Simulation summary

r2SCAN gives HfCuGa (P-6m2) a g(EF) of 0.20 per eV per atom.

r2SCAN predicts that Sc5Re2C7 (Cmmm) has a g(EF) of 0.18 per eV per atom.

r2SCAN predicts that CeEu2Si4 (Immm) has a g(EF) of 0.71 per eV per atom.

r2SCAN predicts that MgRh2Ga3 (Cmmm) has a g(EF) of 0.29 per eV per atom.

r2SCAN gives La3RhSn2 (Pnma) a g(EF) of 0.14 per eV per atom.

r2SCAN gives Pd4CuGaAs (P4/mmm) a g(EF) of 0.39 per eV per atom.

r2SCAN predicts that Ag5Se (P-62m) has a g(EF) of 0.18 per eV per atom.

r2SCAN predicts that YbAg2Se2 (P-3m1) has a g(EF) of 0.30 per eV per atom.